DFT results

When intermetallic AgPtCu2 (space group P2/c) (+1% (001) biaxial strain) is calculated with r²SCAN, the longest Pt bond length in the first coordination shell is 2.823 Å and the strain along the (001) plane normal is -0.831 %.
When intermetallic Pt2AgAuGa4 (space group Pm) (+1% (010) biaxial strain) is calculated with r²SCAN, the longest Pt bond length in the first coordination shell is 2.606 Å and the strain along the (010) plane normal is -1.543 %.
We ran r²SCAN on the platinum nickel boride Pt2Ni3B2 (space group C2/m) (at 3 GPa) and found that its longest Pt bond length in the first coordination shell is 2.216 Å and its ΔV/V0 is -1.184 %.
We ran PBEsol on YbPt5 (space group Cm) (-1% biaxial strain in the (001) plane) and found that its longest Pt bond length in the first coordination shell is 3.319 Å and its strain along the (001) plane normal is 0.939 %.
When SnPtS2Te2 (space group P2/m) (-2.4% (001) biaxial strain) is calculated with rev-vdW-DF2, the longest Pt bond length in the first coordination shell is 2.704 Å and the strain along the (001) plane normal is 1.803 %.
When Fe6Pt5Ni (space group Immm) (+1% biaxial strain in the (100) plane) is calculated with PBEsol, the longest Pt bond length in the first coordination shell is 2.755 Å and the strain along the (100) plane normal is -1.227 %.
We ran r²SCAN on intermetallic V3RhPt4 (space group Amm2) and found that its longest Pt bond length in the first coordination shell is 2.810 Å.
When intermetallic Pt2Ni3Al5 (space group P2/m) (-2.4% strain applied along the [001] axis) is calculated with r²SCAN, the longest Pt bond length in the first coordination shell is 3.070 Å and the average Poisson strain is 1.085 %.
When NiPt (space group Amm2) (-0.5% uniaxial strain along [001]) is calculated with r²SCAN, the longest Pt bond length in the first coordination shell is 2.794 Å and the average Poisson strain is 0.173 %.
When PtIrGeSi (space group Pm) (+1.5% (010) biaxial strain) is calculated with r²SCAN, the longest Pt bond length in the first coordination shell is 3.063 Å and the strain along the (010) plane normal is -1.450 %.
When V3PtB4 (space group Pmmm) (-3% biaxial strain in the (001) plane) is calculated with r²SCAN, the longest Pt bond length in the first coordination shell is 2.411 Å and the strain along the (001) plane normal is 3.690 %.
When B19 TiPt (space group Pmma) (+3% uniaxial strain along [010]) is calculated with r²SCAN, the longest Pt bond length in the first coordination shell is 2.920 Å and the average Poisson strain is -0.726 %.
When intermetallic Pt7Ni4 (space group P-1) (+2% (010) biaxial strain) is calculated with PBEsol, the longest Pt bond length in the first coordination shell is 2.787 Å and the strain along the (010) plane normal is -1.927 %.
When intermetallic MnFePtNi5 (space group Amm2) is calculated with PBEsol, the longest Pt bond length in the first coordination shell is 2.582 Å.
We ran HSE06 on CsRbK2Pt2Te4 (space group C2) (-0.5% (010) biaxial strain) and found that its longest Pt bond length in the first coordination shell is 2.651 Å and its strain along the (010) plane normal is 0.258 %.
When intermetallic PtAg3Cu4 (space group Pmm2) (-0.75% (010) biaxial strain) is calculated with r²SCAN, the longest Pt bond length in the first coordination shell is 2.843 Å and the strain along the (010) plane normal is 0.930 %.
When B19 VPt (space group Pmma) (+3.6% strain applied along the [100] axis) is calculated with r²SCAN, the longest Pt bond length in the first coordination shell is 2.838 Å and the average Poisson strain is -0.877 %.
When intermetallic NiPtBi3 (space group P21/m) (at 6 GPa) is calculated with r²SCAN, the longest Pt bond length in the first coordination shell is 2.995 Å and the ΔV/V0 is -6.958 %.
When the titanium molybdenum platinum silicide TiMoPtSi3 (space group Amm2) (+1.2% strain applied along the [001] axis) is calculated with PBEsol, the longest Pt bond length in the first coordination shell is 2.364 Å and the average Poisson strain is -0.354 %.
We ran r²SCAN on intermetallic Zr8Pt4Zn3Hg (space group Immm) (-1.5% (001) biaxial strain) and found that its longest Pt bond length in the first coordination shell is 3.143 Å and its strain along the (001) plane normal is 2.596 %.